Computed values

YCuIn2 (space group I4/mmm); r²SCAN+rVV10; bulk modulus K 75 GPa